Simulation summary

Ga7Rb (R-3m, No. 166), r2SCAN-optimized geometry by LAK + Boltzmann transport with a constant mean free path (remark: not checked against measurements) → transverse orbital magnetoresistance Δρ/ρ (averaged over three axes, with field times mean free path at 100 T nm) 2.9 %, transverse orbital magnetoresistance Δρ/ρ (averaged over three axes, with field times mean free path at 1000 T nm) 91 %, longitudinal orbital magnetoresistance Δρ/ρ (averaged over three axes, with field times mean free path at 100 T nm) 2.0 %, longitudinal orbital magnetoresistance Δρ/ρ (averaged over three axes, with field times mean free path at 1000 T nm) 38 %
antifluorite Ir2P, r2SCAN-optimized geometry by r2SCAN + spin-orbit coupling + Boltzmann transport with a constant mean free path (remark: not checked against measurements; the lattice has imaginary phonons at 295 K in one or more functionals) → transverse orbital magnetoresistance Δρ/ρ (averaged over three axes, with field times mean free path at 100 T nm) 0.31 %, transverse orbital magnetoresistance Δρ/ρ (averaged over three axes, with field times mean free path at 1000 T nm) 14 %, longitudinal orbital magnetoresistance Δρ/ρ (averaged over three axes, with field times mean free path at 100 T nm) 0.050 %, longitudinal orbital magnetoresistance Δρ/ρ (averaged over three axes, with field times mean free path at 1000 T nm) 2.1 %
BLi (P63/mmc, No. 194), r2SCAN-optimized geometry by HSE06 + Boltzmann transport with a constant mean free path (remark: not checked against measurements; the lattice has imaginary phonons at 295 K in one or more functionals) → transverse orbital magnetoresistance Δρ/ρ (averaged over three axes, with field times mean free path at 100 T nm) 1.6 %, transverse orbital magnetoresistance Δρ/ρ (averaged over three axes, with field times mean free path at 1000 T nm) 42 %, longitudinal orbital magnetoresistance Δρ/ρ (averaged over three axes, with field times mean free path at 100 T nm) 0.90 %, longitudinal orbital magnetoresistance Δρ/ρ (averaged over three axes, with field times mean free path at 1000 T nm) 14 %
CeCo4B4-type B4Rh4Y, r2SCAN-optimized geometry by r2SCAN + Boltzmann transport with a constant mean free path (remark: not checked against measurements) → transverse orbital magnetoresistance Δρ/ρ (averaged over three axes, with field times mean free path at 100 T nm) 2.0 %, transverse orbital magnetoresistance Δρ/ρ (averaged over three axes, with field times mean free path at 1000 T nm) 40 %, longitudinal orbital magnetoresistance Δρ/ρ (averaged over three axes, with field times mean free path at 100 T nm) 1.1 %, longitudinal orbital magnetoresistance Δρ/ρ (averaged over three axes, with field times mean free path at 1000 T nm) 18 %